## CuZn2WO6 in P1, triclinic, neutral oxygen vacancy (V_O) (site 5 of 6), supercell size: 30 atoms
r²SCAN+rVV10 results
net spin magnetisation per cell: 1 μ_B
maximum atom-resolved spin moment: 0.596 μ_B